Computed values

HfO<sub>2</sub>-on-SiO<sub>2</sub> dielectric stack on the (110) surface of silicon, Hf atom (bonded to 6 O at 2.03 to 2.27 Å; 2.2 Å from the defect's centre; 3.2 Å into the amorphous HfO2 from the SiO2/HfO2 interface nearest the channel's upper face) at an O vacancy (charge +2; 2.9 Å into the amorphous HfO2 from the SiO2/HfO2 interface nearest the channel's upper face) in a stack by PBEsol ΔSCF on HSE06 geometries (remark: atoms' shifts narrowly missed their lab check; one small model of the interface; atoms move off their sites; the defect has rebonded away from its first site; a final state kept from drawing electrons into an empty level; the frozen core made Hf's shifts 21% too large in test molecules) -> Hf 4f binding energy shift relative to the average inside the defect-free amorphous HfO<sub>2</sub> 0.49 eV, hafnium 4f chemical shift excluding final-state screening, referred to the average photoemission line inside the amorphous HfO<sub>2</sub> film without the defect 0.55 eV, Hf 4f binding energy shift arising from final-state effects, relative to the average line inside the amorphous HfO<sub>2</sub> in the absence of the defect -0.06 eV
m-hafnia, barium-fluorine pair (Ba<sub>Hf</sub>–F<sub>O</sub>), charge -3, on the O site with 3 Hf at 2.04 to 2.14 Å, atom: Hf with 1 F at 2.04 Å and 6 O at 2.11 to 2.32 Å, 2.0 Å from the defect by HSE06 ΔSCF on r²SCAN geometries (remark: such values missed their lab check, which had only other elements; the frozen core may make Hf's shifts 10 to 20% too large) -> ΔBE(Hf 4f) vs. defect-free bulk -1.79 eV